Compound  System  Method  Remark  Result
amorphous SiO2 film surface with an areal OH density of 4.1/nm²  reaction O-[C3H9Si]* + CoCp(CO)2 → O-Co(CO)2* + [C3H9Si]C5H5 (CoCp(CO)2 = dicarbonyl(cyclopentadienyl)cobalt) at a full inhibitor layer of (dimethylamino)trimethylsilane (bound by SiMe3(NMe2) + H* → SiC3H9* + C2H7N; 2.8 per nm²), less one molecule per cell,, 1.45 nm² cell  r²SCAN+rVV10  not checked against measurements; from a constrained structure, not a true saddle; one patch of a glass that a learned potential made; the slab has a lower form  transition-state energy relative to the separated reactants 3.44 eV; ETS − EIS, with the adsorbed state as initial state (IS) 4.08 eV
clean TiN (100) facet  reaction CCTBA → Co2(CO)6* + C6H10* (CCTBA = dicobalt hexacarbonyl tert-butylacetylene) at a full inhibitor layer of butanethiol (bound by BuSH → C4H9S* + ½ H2; 5.6 per nm²), 1.78 nm² cell  optB88-vdW//r²SCAN+rVV10  not checked against measurements; a structure isn't fully relaxed; a surface atom is drawn up, over an unknown barrier; from a constrained structure, not a true saddle; its electronic state is in doubt; the reference layer relaxed to a lower form  transition-state energy relative to the separated reactants 5.91 eV; ETS − EIS, with the adsorbed state as initial state (IS) 6.71 eV
bare Cu(111)  reaction HfCl4 → HfCl3* + Cl* at a full inhibitor layer of imidazole (bound by imidazole → C3H3N2* + ½ H2; 6.1 per nm²), less one molecule per cell,, 1.48 nm² cell  optB88-vdW//r²SCAN+rVV10  not checked against measurements  transition-state energy relative to the separated reactants 0.57 eV; ETS − EIS, with the adsorbed state as initial state (IS) 1.50 eV; ΔETS = ETS(with inhibitor) − ETS(without inhibitor), best site on each surface 1.27 eV; ΔE_rxn (separated reactants → adsorbed products) 0.49 eV
(2×2)-O/Ru(0001) with 1/4 ML of O at hcp sites  reaction [C4H9S]* + HfCl4 → Cl* + [C4H9S]HfCl3 at a full inhibitor layer of butanethiol (bound by BuSH → C4H9S* + ½ H2; 5.7 per nm²), 1.76 nm² cell  optB88-vdW//r²SCAN+rVV10  not checked against measurements; from a constrained structure, not a true saddle; the top may be a constrained point on the way into the layer  transition-state energy relative to the separated reactants 2.24 eV
W(110) (clean surface)  reaction HfCpCl3 → Hf(C5H5)Cl2* + Cl* (HfCpCl3 = trichloro(cyclopentadienyl)hafnium) at a full inhibitor layer of butanethiol (bound by BuSH → C4H9S* + ½ H2; 6.1 per nm²), less one molecule per cell,, 1.48 nm² cell  optB88-vdW//r²SCAN+rVV10  not checked against measurements; from a constrained structure, not a true saddle; the inhibitors move aside, over an unknown barrier; the reference layer relaxed to a lower form; the top may be a constrained point on the way into the layer  transition-state energy relative to the separated reactants 1.15 eV
amorphous HfO2 film surface with an areal OH density of 6.7/nm²  reaction O-[C6H12BO2]* + HfCl4 → O-HfCl3* + [C6H12BO2]Cl at a full inhibitor layer of pinacolborane (bound by HBpin + H* → BC6H12O2* + H2; 3.3 per nm²), less one molecule per cell,, 1.19 nm² cell  ωB97M-V//r²SCAN+rVV10  not checked against measurements; one patch of a glass that a learned potential made  transition-state energy relative to the separated reactants 0.21 eV; ETS − EIS, with the adsorbed state as initial state (IS) 0.88 eV; ΔE_rxn (separated reactants → adsorbed products) 0.04 eV; reaction energy from the separated reactants to the separated products 0.84 eV